adsorbate-free Mo(110), gain peak (mostly the symmetric C-H stretch of CH3 bonded to C) in the infrared difference spectrum (after less before, reacting groups only, field normal to the surface, 20 cm-1 line width) of the step Pt(MeCp)Me3 → Pt(MeCp)Me2* + Me*, in-plane cell area of 1.1 nm² | r2SCAN+rVV10 (remark: such values missed their lab check in r2SCAN+rVV10; other bonds also changed, which the equation doesn't show; the product may have lower forms) | harmonic wavenumber: 2968 cm^-1
hydroxylated (101) face of α-cristobalite SiO<sub>2</sub> with 4.9 OH nm⁻² present as single silanols, band of the O-H stretch of weakly hydrogen-bonded OH bonded to B (one mode per cell) at the reacting site before the step B-O-H* + Hf(NMe2)4 → B-O-Hf(NMe2)3* + HNMe2 (earlier: BCl3 binds at O-H and loses Cl as HCl, then H2O replaces the grafted group's Cl with OH, releasing HCl (twice)), in-plane cell area of 1.6 nm² | DFT (PBEsol) (remark: such values missed their lab check in r2SCAN+rVV10) | harmonic wavenumber: 3593 cm^-1
amorphous InGaZnO<sub>4</sub> surface with 6.9 OH groups per nm², band of the antisymmetric Hf-Cl stretch of Cl bonded to Hf (one mode per cell) at the reacting site after the step O-H* + O-HfCl3* → (O)2HfCl2* + HCl (earlier: HfCl4 binds at O-H and loses Cl as HCl), in-plane cell area of 1.2 nm² | rev-vdW-DF2 (remark: such values missed their lab check in r2SCAN+rVV10; one small patch, and a learned potential made the glass; the product may have lower forms) | harmonic wavenumber: 367 cm^-1
(0001)-oriented β-Si<sub>3</sub>N<sub>4</sub> with 6.0 NH<sub>2</sub> and 6.0 NH surface species per nm², band of the symmetric N-H stretch of NH2 bonded to Hf (the lower in wavenumber of 2 such; one mode per cell) at the reacting site after the step N-HfCl2(NH2)* + NH3 → N-HfCl(NH2)2* + HCl (earlier: HfCl4 binds at N-H and loses Cl as HCl, then NH3 replaces the grafted group's Cl with NH2, releasing HCl), in-plane cell area of 1.5 nm² | r2SCAN+rVV10 (remark: such values missed their lab check in r2SCAN+rVV10; the product may have lower forms) | harmonic wavenumber: 3423 cm^-1 | Morse-corrected vibrational frequency: 3264 cm^-1 | harmonic wavenumber after deuteration (H → D): 2476 cm^-1
wurtzite ZnO (P6<sub>3</sub>mc, hexagonal), Al<sub>Zn</sub>-Cu<sub>Zn</sub> associate, charge 0, C1 symmetry, local vibrational mode: the highest of 7, mainly a stretch of O-Al | r2SCAN meta-GGA (remark: its lab check passed, but had no case like this; the structure may be metastable in r2SCAN) | harmonic wavenumber: 759 cm^-1 | harmonic frequency ω with an O atom 1.75 Å away from the defect's Al labeled as ¹⁸O instead of ¹⁶O: 734 cm^-1
adsorbate-free Rh(111), band of the Rh-N stretch of NH2 bonded to N and Rh (mixed with the skeletal bend at NH bonded to N and two Rh; one mode per cell) at the reacting site after the step N2H4 → NHNH2* + H* (N2H4 dissociates at a bond to H), in-plane cell area of 1.0 nm² | r2SCAN+rVV10 (remark: such values missed their lab check in r2SCAN+rVV10; the product may have lower forms) | harmonic wavenumber: 413 cm^-1 | harmonic wavenumber after deuteration (H → D): 383 cm^-1
Ru(0001) with a (2×2) O adlayer at quarter-monolayer coverage in hcp hollows, band of the rock of CH2 bonded to C and Zn (mixed with the rock of CH3 bonded to C; one mode per cell) at the reacting site after the step ZnEt2 → ZnEt* + Et*, in-plane cell area of 1.0 nm² | r2SCAN+rVV10 (remark: such values missed their lab check in r2SCAN+rVV10; the product may have lower forms) | harmonic wavenumber: 614 cm^-1 | harmonic wavenumber after deuteration (H → D): 465 cm^-1
zinc-blende GaAs, B<sub>Ga</sub>-v<sub>Ga</sub> associate, charge -1, Cs symmetry, local vibrational mode: the 3rd highest of 3 | PBEsol at r2SCAN's lattice | ω<sub>harm</sub> (64-site cell, 1 k-point): 480 cm^-1
hydroxylated α-Al<sub>2</sub>O<sub>3</sub>(0001) with a bridging OH density of 15.3 nm⁻², band of the bend of OH bonded to two Al (the 3rd highest in wavenumber of 3 such; 4 modes per cell) at the reacting site after the step O-H* + O-MoF5* → (O)2MoF4* + HF (earlier: MoF6 binds at O-H and loses F as HF), in-plane cell area of 1.4 nm² | rev-vdW-DF2 (remark: such values missed their lab check in r2SCAN+rVV10; the product may have lower forms) | harmonic vibrational frequency (intensity-weighted average): 808 cm^-1
Si(110) surface with all other sites capped by H, band of the symmetric B-H stretch of BH2 bonded to two Ge (one mode per cell) at the reacting site after the step B2H6(g) → BH3* + BH3(g) (at two bonded surface atoms (bare Ge and bare Ge)), in-plane cell area of 1.3 nm² | r2SCAN+rVV10 (remark: the product may have lower forms) | harmonic wavenumber: 2541 cm^-1 | Morse-corrected vibrational frequency: 2439 cm^-1 | harmonic wavenumber after deuteration (H → D): 1831 cm^-1
wurtzite GaN (P63mc), Mg on Ga's site next to interstitial Be, charge +1, Cs symmetry, local vibrational mode: the highest of 8 | r2SCAN meta-GGA | harmonic wavenumber: 860 cm^-1
cubic Y<sub>2</sub>O<sub>3</sub>, Al<sub>Y</sub>-Ge<sub>Y</sub> associate, charge -1, C1 symmetry, local vibrational mode: the highest of 3 found about its light atoms, mainly a stretch of O-Al | RPBE at r2SCAN's lattice (remark: its lab check passed, but had no case like this) | harmonic wavenumber: 655 cm^-1
bare (001) surface of monoclinic WO<sub>3</sub>, band of the symmetric Hf-Cl stretch of Cl bonded to Hf (one mode per cell) at the reacting site after the step HfCl4 → HfCl3* + Cl*, in-plane cell area of 1.1 nm² | DFT (PBEsol) (remark: such values missed their lab check in r2SCAN+rVV10; the product may have lower forms; less sure, as it couples to atoms that were held) | harmonic wavenumber: 389 cm^-1
hexagonal La2O3 (P-3m1), Si on La's site next to Sr on La's site, charge 0, C1 but nearly Cs symmetry, local vibrational mode: the highest of 4, mainly a stretch of O-Si | r2SCAN meta-GGA (remark: its lab check passed, but had no case like this) | harmonic wavenumber: 863 cm^-1 | harmonic wavenumber for ²⁸Si → ³⁰Si isotopic substitution at the Si atom of the defect: 849 cm^-1 | harmonic frequency ω with an O atom 1.65 Å away from the defect's Si labeled as ¹⁸O instead of ¹⁶O: 846 cm^-1
Ir(111) surface with a (2×2) overlayer of O in fcc hollows at 0.25 ML coverage, band of the bend of CH bonded to two C, Ir and Pt (mixed with the C-C stretch of CH bonded to two C and Pt; C-C stretch of CH2 bonded to C and Ir; the highest in wavenumber of 4 such; one mode per cell) at the reacting site after the step Pt(MeCp)Me3 → C9H15Pt* + H* (Pt(MeCp)Me3 dissociates at a C-H bond of the ring's methyl), in-plane cell area of 1.0 nm² | r2SCAN+rVV10 (remark: such values missed their lab check in r2SCAN+rVV10; the product may have lower forms) | harmonic wavenumber: 1190 cm^-1
ferroelectric orthorhombic HfO<sub>2</sub>, Si<sub>Hf</sub>-Sr<sub>Hf</sub> associate, charge -2, C1 symmetry, local vibrational mode: the highest of 3 | HSE06 at r2SCAN's lattice (remark: its lab check passed, but had no case like this) | harmonic wavenumber: 891 cm^-1
molybdenite (MoS<sub>2</sub>) (P6<sub>3</sub>/mmc, hexagonal), C<sub>S</sub>-Re<sub>Mo</sub> associate, 2H polytype, at the measured lattice, charge 0, Cs symmetry, local vibrational mode: the highest of 3 | r2SCAN meta-GGA | harmonic wavenumber: 601 cm^-1 | harmonic frequency with ¹³C substituted for ¹²C at the defect C atom: 579 cm^-1
4H-SiC (P63mc), Ti on Si's site next to interstitial O, 4H polytype, charge +1, Cs symmetry, local vibrational mode: the highest of 2, mainly a stretch of C-O | RPBE at r2SCAN's lattice | harmonic wavenumber: 1174 cm^-1